{"formula": "SiN:H (Si-rich, amorphous, H content 13 at.%, model Si52N56H16)", "case": "one He atom, at one cell's bottleneck, in a ring of 9 Si and 5 N atoms, centred 1.33 Å from the nearest atom of the undisturbed glass, closest contact He to H 1.87 Å, at the transition state", "xc": "r2SCAN+rVV10", "remark": "the glass is a bond-switching model", "atoms-in-molecules (AIM) charge on helium [e]": -0.05, "largest shift in position of a host atom [Å]": 0.55, "glass strain energy [eV]": 0.26}
{"formula": "an extra He atom in amorphous Ti35Al15N50", "case": "in one cell, at the highest saddle of the easiest endless path, with nearby atoms N 1.95, N 2.04, Ti 2.18, Ti 2.27, Ti 2.60 Å away", "xc": "DFT (r2SCAN)", "remark": "a learned potential made the glass", "He net atomic charge (Bader partitioning) [e]": -0.08, "est. partial vol. of He [Å3]": 6.1, "shift in the cell's net magnetic moment on He addition [Bohr magnetons]": 0.81, "max. host atom displacement (N moves most) [Å]": 0.69}
{"formula": "tungsten nitride WN", "sg": "#221", "case": "one He atom captured by the N monovacancy, He next to 5 N", "xc": "DFT (r2SCAN)", "partial charge on helium from Bader analysis [e]": -0.07, "He Bader volume [Å3]": 4.4}